With HSEsol, we obtain for Ba2 Hf1 O6 Sn1 in Fm-3m a magnetic moment of 0.00 μB per atom.

With r2SCAN meta-GGA, we obtain for O2 V1 in P4/nmm a magnetic moment of 0.00 μB per atom.

With r²SCAN+rVV10, we obtain for F4 Na1 Tl1 in I41/amd a magnetic moment of 0.00 μB per atom.

Calculations on Ca2 N2 Zn1 in I4/mmm with r2SCAN meta-GGA yield a magnetic moment of 0.00 μB per atom.

Calculations on Co2 Ni1 O6 in P-31m with r2SCAN meta-GGA yield a magnetic moment of 0.00 μB per atom.

Calculations on Pb1 S2 Sn1 in Pmn21 with r²SCAN+rVV10 yield a magnetic moment of 0.00 μB per atom.

Calculations on H1 N1 Zr2 in P3m1 with r2SCAN meta-GGA yield a magnetic moment of 0.00 μB per atom.

With r2SCAN meta-GGA, we obtain for CsBaCo2O6 in P4/nmm a magnetic moment of 0.74 μB per atom.

Calculations on Cs3CuF5 in C2/c with r2SCAN meta-GGA (remark: the magnetic order is undecided) yield a magnetic moment of 0.11 μB per atom.

Calculations on Cr1 Mo1 P1 in Pnma with r2SCAN meta-GGA yield a magnetic moment of 0.00 μB per atom.

Calculations on Sr3Ca5Bi4 in P4mm with r2SCAN meta-GGA yield a magnetic moment of 0.00 μB per atom.

Calculations on Ni4 Si1 Ti1 in Cmmm with r2SCAN meta-GGA yield a magnetic moment of 0.00 μB per atom.